Simulation summary

Crystal, Case, Functional, Remark, Result
a-HfO2 with an OH site density of 6.7 sites/nm², "tris(cyclopentadienyl)lanthanum adsorbed, in-plane cell area 1.19 nm²", r2SCAN+rVV10, one patch of a glass that a learned potential made, shift in the slab cell's dipole moment caused by adsorption (positive end towards vacuum counted as positive) -0.51 e Å; ΔE_ZPE of adsorption 0.03 eV; adsorption entropy from harmonic vibrational frequencies at 250 °C and 1 bar -206 J/(mol K)
clean Mo(110) surface, "inhibitor layer of iodoethane (bound by EtI → C2H5* + I*), inhibitor coverage 0.7 nm⁻² (molecules), 1.54 nm² cell", r2SCAN+rVV10, -, work function 4.22 eV
bare (100) face of TiN, "reaction [C5HF6O2]* + Mo(CO)6 → [C5HF6O2]Mo(CO)5* + CO at a full inhibitor layer of hexafluoroacetylacetone (enol) (bound by Hhfac → C5HO2F6* + ½ H2; 2.8 per nm²), in-plane cell area 1.78 nm², pressure of the gas 10 Pa", transition-state theory on optB88-vdW//r2SCAN+rVV10, "not checked against measurements; from a constrained structure, not a true saddle; its electronic state is in doubt; the final products' energy is unknown; with estimated vibrations", "log10 of the net rate per site in s⁻¹ at 150 °C, ignoring competing reactions -55.7; log10 of the net rate per site in s⁻¹ at 250 °C, ignoring competing reactions -45.4; log10 of the net rate per site in s⁻¹ at 350 °C, ignoring competing reactions -38.4"
bare Cu(111), "HfCl4 adsorbed on a full inhibitor layer of phenylphosphonic acid (bound by PhPO3H2 → PC6H6O3* + ½ H2; 4.7 per nm²), less one molecule per cell,, 1.48 nm² cell, gas at 10 Pa", transition-state theory on rev-vdW-DF2//r2SCAN+rVV10, not checked against measurements; it binds more strongly between the inhibitors; with estimated vibrations, "log10(θ) at adsorption-desorption equilibrium for the intact molecule, 250 °C, reactions ignored -8.8"
a-SiO2 with an OH site density of 4.1 sites/nm², "reaction [C8H17O3P]H* + Hf(NMe2)4 → [C8H17O3P]Hf(NMe2)3* + HNMe2 (Hf(NMe2)4 = tetrakis(dimethylamido)hafnium) at a full inhibitor layer of octylphosphonic acid (bound by OctPO3H2 + OH* → PC8H18O3* + H2O; 4.1 per nm²), in-plane cell area 1.45 nm², pressure of the gas 10 Pa", transition-state theory on HSE06-D3(BJ)//r2SCAN+rVV10, not checked against measurements; one patch of a glass that a learned potential made; the slab has a lower form; with estimated vibrations, Arrhenius Ea of the reaction from the adsorbed state at 250 °C 2.18 eV; base-10 logarithm of the unimolecular rate constant from the adsorbed state in s⁻¹ at 250 °C -11.1; log10 of the reaction probability at 250 °C -24.3
bare Ru(0001), "reaction [C6H4FN]H* + Ru(EtCp)2 → [C6H4FN]Ru(EtCp)* + EtCpH (Ru(EtCp)2 = bis(ethylcyclopentadienyl)ruthenium) at a full inhibitor layer of FC6H4NH2 (bound by FC6H4NH2 → C6H5NF* + ½ H2; 2.5 per nm²), less one molecule per cell,, 1.57 nm² cell", r2SCAN+rVV10, -, "transition-state H–C distance (reacting atoms) 1.25 Å; transition-state Ru–N distance (reacting atoms) 2.00 Å; transition-state N–H distance (reacting atoms) 1.47 Å; shortest of the 5 reacting Ru–C distances at the transition state 2.18 Å; reacting Ru-C distance at the transition state, longest of 5 3.19 Å"
bare W(110), "MoCl5 adsorbed on a full inhibitor layer of imidazole (bound by imidazole → C3H3N2* + ½ H2; 6.1 per nm²), less one molecule per cell,, 1.48 nm² cell", r2SCAN+rVV10, "the adsorbed precursor is ionized, so this holds only at about one per cell; the inhibitors move aside, over an unknown barrier", smallest separation between an Cl atom of the molecule and an H atom of an inhibitor 2.22 Å; precursor Mo height relative to the top of the undisturbed layer (highest heavy atom) 1.7 Å; net Bader charge of the adsorbed molecule -1.54 e
a-Si3N4 slab terminated by NH2 (4.3 nm⁻²) and NH (4.3 nm⁻²), "tetrakis(dimethylamido)hafnium adsorbed on a full inhibitor layer of pinacolborane (bound by HBpin + H* → BC6H12O2* + H2; 1.7 per nm²), in-plane cell area 1.16 nm²", transition-state theory on r2SCAN+rVV10, not checked against measurements; one patch of a glass that a learned potential made; the slab has a lower form; with estimated vibrations, "kB T² d ln k_des/dT for molecular desorption at 250 °C 0.74 eV; log10(ν_des / s⁻¹) for desorption of the intact molecule at 250 °C 19.1; log10[k_des,mol (s⁻¹)] at 150 °C 10.2; log10[k_des,mol (s⁻¹)] at 250 °C 11.9; log10[k_des,mol (s⁻¹)] at 350 °C 13.1"
"O-Mo(PhEt)(PhEt·H)*-modified a-Al2O3 (7.2 OH per square nanometre), the chemisorbed product of O-H* + Mo(PhEt)2 → O-Mo(PhEt)(PhEt·H)*", "reaction Mo(PhEt)(PhEt·H)* + H2 → MoH(PhEt)* + PhEt·H2, in-plane cell area 2.22 nm²", r2SCAN+rVV10, one patch of a glass that a learned potential made; the slab has a lower form, length of the new Mo-H bond in the product 1.70 Å
bare (110) face of NiAl, "reaction Ru(EtCp)2 → C14H17Ru* + H* (by C-H scission; Ru(EtCp)2 = bis(ethylcyclopentadienyl)ruthenium) at a full inhibitor layer of butanethiol (bound by BuSH → C4H9S* + ½ H2; 6.5 per nm²), less one molecule per cell,, in-plane cell area 0.92 nm²", rev-vdW-DF2//r2SCAN+rVV10, not checked against measurements; the reference layer relaxed to a lower form, "reaction energy with the products still adsorbed, referenced to the separated reactants 2.35 eV"